Computed values

rhombohedral Ac2SI2 in #166
functional: r²SCAN+rVV10
highest nuclear quadrupole resonance frequency of iodine: 16.4 MHz

BiAuO3 in Pbcm
functional: HSE06 hybrid DFT
computed minimum direct band gap: 2.22 eV
computed E_g (with SOC): 1.82 eV
computed SOC-corrected minimum direct gap: 2.17 eV

monoclinic scandium tin oxide Sc4SnO in #15
functional: r2SCAN meta-GGA
computed band gap: 0.00 eV

orthorhombic Pt-Sn compound Pt2Sn in #62
functional: r2SCAN meta-GGA
DOS(E_F) (with SOC): 0.28 per eV per atom